Calculated properties

crystal; symmetry; case; method; remark; result
Ni3PdSi4; #6; -; GFN1-xTB (tight binding); "doubtful: it relaxed to a cell whose proportions differ from the given one's by over 8%; without LO-TO splitting"; highest optical phonon frequency at Γ 323 cm⁻¹
AlAg2Co2As; #156; [0001] axis strained uniaxially by +3%; GGA-PBE; -; "density of states within about 0.2 eV of the Fermi energy 0.703 states/eV per atom; total energy per atom referenced to zero strain 2.257 meV per atom; uniaxial tensile stress (negative in compression) 1.531 GPa"
AgLiCl2; #31; -; GGA-PBE; -; hole eff. mass (directional harmonic avg.) 1.938 mₑ
Sr2CdP2; Ibam; -; PBE+D3; -; formation energy per atom -0.88 eV atom⁻¹